Calculated properties

Task: estimate the DFT (PBEsol) result for Al<sub>3</sub>ZnRu<sub>2</sub> (Cmmm).
Answer: density of electronic states g(E) within roughly 0.2 eV on either side of the Fermi level 0.352 states/eV per atom

Task: estimate the HSE06 hybrid DFT result for MnLiCsTe<sub>2</sub> (I-4m2) (+1.6% biaxial strain parallel to (001)) (remark: not the ground state).
Answer: volume per atom 34.1 Å³ per atom